{"formula": "Sr2IrCuN", "sg": "No. 123", "xc": "r²SCAN", "calculated band gap [eV]": 0.00}
{"formula": "NaCaZnScSi4O12", "sg": "C2", "xc": "HSE", "calculated band gap [eV]": 6.62}
{"formula": "La3In3AlGe2", "sg": "P-62m", "xc": "r²SCAN", "interband ε2 (0.5 eV)": 45, "interband ε2 (0.75 eV)": 55, "interband ε2 (1 eV)": 62, "interband ε2 (1.25 eV)": 44, "interband ε2 (1.5 eV)": 31, "interband ε2 (2 eV)": 21}
{"formula": "LaIrBr", "sg": "No. 164", "xc": "r²SCAN+rVV10", "states at the Fermi level [per eV per atom]": 0.23}